First-principles data

At the DFT-PBEsol level, Cu2SiSe3 (Cmc21, #36) shows a transverse elastic wave velocity in the polycrystal of 2.400 km s⁻¹ and a ΘD (elastic) of 293.6 K.

According to PET-MAD-S 1.6+D3(BJ) (machine-learned potential), Ag3NaFr4S4 (C2/m, #12) has a transverse elastic wave velocity in the polycrystal of 0.994 km s⁻¹ and a ΘD (elastic) of 101.7 K.

At the MACE-MPA-0 (machine-learned potential) level, PbSn3Mn2 (Fmm2, #42) shows a transverse elastic wave velocity in the polycrystal of 1.824 km s⁻¹ and a ΘD (elastic) of 216.5 K.

According to SevenNet-0 (machine-learned potential), Fe6AlIn3Si6 (P1) has a transverse elastic wave velocity in the polycrystal of 2.369 km s⁻¹ and a ΘD (elastic) of 334.2 K.